DFT results

Compound  Symmetry  Case  Method  Remark  Calculated band gap [eV]  expt.
h-boron nitride  P63/mmc  +1.5% uniaxial strain along [1-100]  HSE  -  5.43  unstrained BN (hexagonal, P63/mmc): band gap 5.96 eV (quasi-direct)
GeSi3  Cmcm  -1.5% biaxial strain in the (001) plane  GW (G0W0 from HSE06)  -  0.95  -
ZrRhAs  F-43m  -  LDA  -  1.36  -
MnFe5Al3  Fmm2  -  GGA-PBEsol  doubtful  0.00  -
Ba3Be3AsP2H3  R3  -  GGA-PBEsol  -  1.36  -
Heusler YPd2Sn  -  at 7.5 GPa  HSEsol  -  0.00  YPd2Sn (D0_3 (BiF3 type), Fm-3m) at ambient pressure: band gap 0 eV (a metal, no gap)
CoPt2  Immm  on the lattice of RhPt2  r2SCAN+rVV10  -  0.00  -
Pd3Si  Pm-3m  on the lattice of Ni3Si  PBEsol+SOC  -  0.00  -